* Ru2HfSi (P4/mmm): DFT-HSE06 computed band gap with spin-orbit coupling 0.00 eV
* Mn2CoPt5 (Pbam, orthorhombic): DFT-r2SCAN computed band gap with spin-orbit coupling 0.00 eV
* Ta2RuRh (I4/mmm): DFT-r2SCAN computed band gap with spin-orbit coupling 0.00 eV
* Ba2SnBi2 (Immm, orthorhombic): r2SCAN+rVV10 computed band gap with spin-orbit coupling 0.00 eV